Computed values

gaseous YCl3(AsH3)⁻, doublet, anion of: (arsine)trichloroyttrium | ωB97X-D3(BJ) | E$_{ZPE}$ 0.723 eV | min. harmonic vib. freq. 25 1/cm | maximum harmonic wavenumber ν̃_max 2298 1/cm
bare, unpassivated (100) TiN, O atom (in OH; bonded to H, and to Ti of the surface; donating an H bond to O; one of 2 alike) of reacted H2O2 (split into 2 × OH (on Ti)), surface coverage 0.86 nm⁻² | r2SCAN on r2SCAN+rVV10 geometries (remark: other products may be lower) | O Bader charge (ground state) -1.25 e | O Bader charge (core-hole state, incl. hole charge) -0.82 e | screening electrons gained by the adsorbate with the core hole (Bader count, which overstates charge transfer) 0.48 | range of initial-state O 1s core-level shifts among like atoms (max − min) 0.27 eV
H2S adsorbed on amorphous HfO2 with 6.7 OH per nm², coverage 0.84 per nm², intact | ωB97M-V//r2SCAN+rVV10 (remark: not checked against measurements; one small patch, and a learned potential made the glass) | adsorption energy, negative when adsorption is favourable -0.65 eV
amorphous InGaZnO4, O atom (neighbours Ga at 1.81 Å (which has 4 O), In at 2.06 Å (6 O), In at 2.10 Å (5 O)), defect-free, quenched sample 8 | HSE06 ΔSCF on r2SCAN geometries (remark: not checked against measurements; a learned potential made the glass) | ΔBE(O 1s) relative to the O mean in the defect-free film -0.26 eV
MoOBr adsorbed on Mo/N-terminated β-Mo2N(001) | detailed balance with unit sticking on r2SCAN+rVV10//rev-vdW-DF2 (remark: the same calculation in rev-vdW-DF2 missed its lab check on binding energies) | log10 of the desorption rate constant in s⁻¹ at 200 °C -43.8 | log10 of the desorption rate constant in s⁻¹ at 300 °C -32.9 | log10 of the desorption rate constant in s⁻¹ at 400 °C -25.3
amorphous InGaZnO_x (In/Ga/Zn molar ratio 10/1/1), In atom (bonded to 4 O and 1 H; to 5 O without the defect; 1.99 Å from the defect) at an O vacancy holding one H (charge +1; as H on metal; the missing O was bonded to 3 In and 1 Zn; nearest metals In at 2.1 Å, In at 2.2 Å, Zn at 2.4 Å, In at 2.8 Å and In at 3.4 Å) | DFT (r2SCAN) (remark: not checked against measurements; a learned potential made the glass; without the cell's charged background, about 0.2 eV higher per unit of positive charge; with the core hole its sign may differ) | initial-state contribution to the In 1s binding energy shift from the average over In atoms in the defect-free film 0.32 eV | initial-state contribution to the In 1s binding energy shift, referenced to the same atom with no defect present 0.40 eV
wurtzite Al0.75Sc0.25N with As on 4.17% of the anion sites, stress-free, one quasi-random Al36Sc12N46As2 cell, single domain | hybrid DFT (HSE06) (remark: not checked against measurements) | piezoelectric tensor component e$_{33}$ 1.99 C/m2 | piezoelectric tensor component e$_{31}$ -0.60 C/m2 | piezoelectric tensor component e$_{15}$ -0.24 C/m2 | substrate-clamped piezoelectric coefficient (e$_{31}$,f) -1.48 C/m2
coherently strained AlAs on GaAs(001), As atom (bonded to 4 Al at 2.46 Å; 2.1 Å into the AlAs from the interface) in a stack | PBEsol ΔSCF on HSE06 geometries (remark: atoms' shifts narrowly missed their lab check; one small model of the interface; includes this model's interface dipole) | arsenic 3d binding energy minus its average over the interior of the GaAs -0.12 eV | initial-state As 3d binding-energy shift with respect to the average line position in the GaAs interior -0.35 eV | screening contribution to the As 3d binding energy shift relative to the average in the GaAs interior 0.23 eV
monoclinic ZrO$_{2}$ with 0.8 S-for-O substitutions per nm² on its originally clean ($\bar{1}$11) facet, A = 1.33 nm² per surface cell | RPBE//r2SCAN+rVV10 | vacuum potential energy step change from the unmodified surface, relative to the deep-slab potential 0.27 eV
freestanding 1T-PtSe$_{2}$ monolayer with one Pd adatom | rev-vdW-DF2 (remark: not checked against measurements) | E^f[D^0] with fcc Pd as the Pd reservoir 1.58 eV
short-circuited TaN(111)/Ga$_{0.67}$Sc$_{0.33}$N(0001)/TaN(111) capacitor with a wurtzite film and N-terminated electrodes, 8-cation-layer monodomain film, minority cations ordered in zigzag chains, sharp interfaces, NaCl-type TaN electrodes strained to the film lattice, layer index increasing in the direction of the polarization | r2SCAN+rVV10 (remark: not checked against measurements; the electrode is strained by up to 6.5%; an electrode reconstructed) | DOS(E$_{F}$) of cation plane 1 0.0037 per eV per cation | DOS(E$_{F}$) of cation plane 2 0.00036 per eV per cation | DOS(E$_{F}$) of cation plane 3 3.8e-05 per eV per cation | DOS(E$_{F}$) of cation plane 4 8.3e-06 per eV per cation | DOS(E$_{F}$) of cation plane 5 2e-05 per eV per cation | DOS(E$_{F}$) of cation plane 6 0.00024 per eV per cation
interstitial F at the coincidence interface of Al-terminated θ-CuAl2(001) with O-terminated α-quartz SiO2(0001), interfacial solute density of one atom per 1.08 nm², 3:5 surface cells in coincidence at 15°, SiO$_{2}$ side strained by 3.5% and -0.4% | DFT (PBEsol) (remark: not checked against measurements; an idealized interface, with no sites tried inside the SiO2; the partner has distorted) | energy of the solute at its most stable segregation site minus that at an interstitial site in bulk CuAl$_{2}$ -1.78 eV
Cu$_{2}$O(100) slab with 5.6 bridge-bonded OH per nm² (native Cu oxide model), reaction MoOF4 → MoOF3* + F*, slab cell with a surface area of 1.43 nm² | rev-vdW-DF2//r2SCAN+rVV10 (remark: r2SCAN+rVV10 missed its lab check on barriers; a lower path may exist; an electron probably moves on adsorption) | barrier height measured from the adsorbed state 1.12 eV
Hf$_{0.5}$Zr$_{0.5}$O$_{2}$, polar orthorhombic phase (Pca21), zero stress, single Hf$_{16}$Zr$_{16}$O$_{64}$ SQS cell, homogeneous polarization switching with polar and spacer layers interchanged | r2SCAN+rVV10 (remark: not checked against measurements) | P$_{s}$ = ΔP/2 along the c axis 53.8 μC cm⁻²
amorphous InGaZnO_x (In/Ga/Zn molar ratio 2/1/2), In atom (bonded to 6 O; to 5 O without the defect; 2.70 Å from the defect) at interstitial H (charge +1; as a hydroxyl; nearest metals Zn at 2.5 Å, Zn at 2.5 Å, Zn at 2.5 Å, In at 2.6 Å and In at 2.7 Å) | DFT (r2SCAN) (remark: such values missed their lab check, which had only other elements; a learned potential made the glass; the structure isn't a minimum in HSE06) | C_Q(¹¹⁵In) 202 MHz | asymmetry η$_{Q}$ of the quadrupole coupling tensor 0.64
adatom of rhodium on the CsCl-type RhAl(211) surface terminated by both Al and Rh atoms, unreconstructed | PBEsol + transition-state theory with r2SCAN vibrations (remark: the same calculation in r2SCAN missed its lab check on pure metals' adatoms; a lower path may exist; this ideal face wouldn't be stable in equilibrium) | log10 of the defect diffusion coefficient in cm²/s at 300 °C perpendicular to [01$\bar{1}$] -20.0 | decimal logarithm of the thickness-weighted surface mass diffusivity δD in cm³/s at 100 °C, across [01$\bar{1}$], in the stoichiometric crystal -54.3 | decimal logarithm of the thickness-weighted surface mass diffusivity δD in cm³/s at 300 °C, across [01$\bar{1}$], in the stoichiometric crystal -38.0 | decimal logarithm of the thickness-weighted surface mass diffusivity δD in cm³/s at 400 °C, across [01$\bar{1}$], in the stoichiometric crystal -33.5
GeSi3 (P-4m2), Sr on Si's site, an ordered alloy, on the 2g site with 2 Si + 2 Ge neighbours at a mean 2.38 Å | r2SCAN with HSE06 band edges (remark: a charge may not be stable; such peaks were too low in GaN; this method missed its lab check on levels) | free-to-bound emission peak (radiative hole capture, initial q = -1) 0.64 eV
Pca21-phase Hf$_{0.5}$Zr$_{0.5}$O$_{2}$ with Nb on 12.5% and vacancies on 3.12% of the cation sites, the vacancies compensating the dopant charge, fully relaxed, one Zr$_{14}$Hf$_{13}$Nb$_{4}$O$_{64}$ special quasirandom structure (SQS), single-domain, x_1 along the long axis and x_3 along P, with P referenced to fluorite | DFT (r2SCAN) (remark: not checked against measurements) | elastic stiffness constant C$_{11}$ 289 GPa | elastic stiffness constant C$_{22}$ 347 GPa | elastic stiffness constant C$_{33}$ 351 GPa | elastic stiffness constant C$_{23}$ 107 GPa | elastic stiffness constant C$_{13}$ 73 GPa | elastic stiffness constant C$_{12}$ 100 GPa
methyl-terminated OSG (SiCOH) with Me/Si ≈ 0.33 (Si$_{30}$C$_{10}$O$_{55}$H$_{30}$ cell), one H2O molecule, solute at rest in its lowest-energy site in one amorphous cell, centred 2.31 Å from the nearest atom of the solute-free host, minimum solute–host separation r(H–O) = 1.99 Å | r2SCAN+rVV10 (remark: the glass is a bond-switching model) | harmonic vibrational frequency of the guest's 7th highest mode with the glass atoms frozen 150 1/cm | harmonic vibrational frequency of the guest's 8th highest mode with the glass atoms frozen 120 1/cm | harmonic vibrational frequency of the guest's 9th highest mode with the glass atoms frozen 80 1/cm
gas-phase dissociative electron attachment e⁻ + BMe2(O2CH) → BMe(O2CH)⁻ + CH3 | B2GP-PLYP-D3(BJ)//ωB97X-D3(BJ) (remark: not checked against measurements) | 0 K thermochemical threshold energy 2.75 eV
NiLaPO (P4/nmm, #129), structure optimized with r2SCAN | hybrid DFT (HSE06) | ρλ along the a axis at constant λ 12.1 ×10⁻¹⁶ Ω m² | product of bulk resistivity and electron mean free path for current along c, with constant mean free path 1430 ×10⁻¹⁶ Ω m² | resistivity × mean free path (constant MFP, based on direction-averaged conductivity) 18.1 ×10⁻¹⁶ Ω m²
WH$_{3}$⁻ + H dissociation channel of isolated WH$_{4}$⁻ | ωB97M-V//ωB97X-D3(BJ) (remark: not checked against measurements) | dissociation energy (T = 0 K) 3.03 eV
gaseous Rh(acac)(C2H4)2, name: (acetylacetonato)bis(ethylene)rhodium | binary-encounter-Bethe (BEB) theory on Hartree-Fock orbitals with an ωB97M-V threshold (remark: not checked against measurements; Hartree-Fock's electronic state may differ from DFT's) | σ$_{ion}$ (total, electron impact, 50 eV) 27.9 Å² | σ$_{ion}$ (total, electron impact, 70 eV) 30.0 Å² | σ$_{ion}$ (total, electron impact, 100 eV) 29.7 Å² | σ$_{ion}$ (total, electron impact, 200 eV) 24.2 Å² | σ$_{ion}$ (total, electron impact, 500 eV) 14.5 Å² | σ$_{ion}$ (total, electron impact, 1000 eV) 8.85 Å²
4H-SiC, interstitial W atom (W$_{i}$), 4H polytype, charge state 0 | DFT (r2SCAN) (remark: such values missed their lab check; the frozen core may make Si's shifts 10 to 20% too large) | initial-state Si 2p core-level shift (CLS) in binding energy vs. pristine bulk, mean over 3 atoms 2.2 Å from the defect centre 0.30 eV | initial-state Si 2p core-level shift (CLS) in binding energy vs. pristine bulk, mean over 2 atoms 2.4 Å from the defect centre 0.18 eV | initial-state Si 2p BE shift vs. pristine bulk (one atom, 2.5 Å from defect center) 0.18 eV | initial-state Si 2p core-level shift (CLS) in binding energy vs. pristine bulk, mean over 3 atoms 3.7 Å from the defect centre -0.05 eV | initial-state Si 2p BE shift vs. pristine bulk (one atom, 4.0 Å from defect center) -0.21 eV